Computed values

Compound	Space group	Functional	Result
monoclinic Bi2 Cl4 Hg1 Se2	C2/m, #12	PBEsol	static dielectric constant 35.5
tetragonal C1 Ca2 Sb1	I4/mmm, #139	r2SCAN	formation energy -0.83 eV per atom
trigonal Al5 Pt3 Si1	P3m1, #156	r2SCAN	density 8.20 g/cm³; energy above competing phases 14 meV/atom; cohesive energy 5.32 eV/atom; states at Fermi level 0.34 per eV per atom
trigonal B2 Ca1 Mg1 O6 Rb2	P-3m1, #164	HSE06	calculated least direct gap 5.64 eV; density 3.83 g/cm³; energy above competing phases 124 meV/atom
cubic Al1 F6 Li1 Na2	Fm-3m, #225	HSE06	calculated least direct gap 9.22 eV
monoclinic Cr2 Ni1 S1 Se3	Cm, #8	r2SCAN	density 5.67 g/cm³; energy above competing phases 16 meV/atom; cohesive energy 3.89 eV/atom
orthorhombic B1 Ga1 O5 Zn2	Pbam, #55	r2SCAN	electron effective mass 0.34 electron masses
monoclinic Au2 O4 Zn1	C2/c, #15	r2SCAN	highest zone-centre line's slope with pressure 3.24 cm⁻¹ per GPa; highest zone-centre line's Grüneisen parameter 0.63; highest Raman-active line's slope with pressure 3.24 cm⁻¹ per GPa; least Grüneisen parameter of a zone-centre line above 50 cm⁻¹ -2.06; bulk modulus under hydrostatic pressure 121 GPa; highest vibration at Γ, without the longitudinal shift 625 cm⁻¹